Computed values

Formula & Space group & Case & Method & Result \\
\hline
SnO2 & I4/m & +1.6% uniaxial strain along [001] & DFT-PBE & mean transverse strain ε$_{trans}$ -0.507 % \\
In3Al3N5P & P3m1 & - & PET-MAD-S 1.6 (machine-learned potential) & lowest zone-center optical phonon frequency (negative if imaginary) 46.34 cm^-1 \\